{"compound": "amorphous InGaZnO4 of low density (5.53 g/cm³)", "system": "Ga atom (with a share of the trapped electrons; neighbours O at 1.87, 1.87 and 1.93 Å; nearest metal In at 2.59 Å; 1.82 Å from the defect) at an O vacancy (charge 0; the missing O was bonded to 3 In and 1 Ga; nearest metals In at 1.5 Å, Ga at 1.8 Å, In at 2.6 Å, In at 2.7 Å and Ga at 3.2 Å)", "method": "HSE06 on r²SCAN geometries", "remark": "such values missed their lab check; a learned potential made the glass; includes a lasting rearrangement of the glass", "⁷¹Ga quadrupole coupling C_Q (eQV_zz/h) [MHz]": -22.4, "quadrupolar asymmetry": 0.61}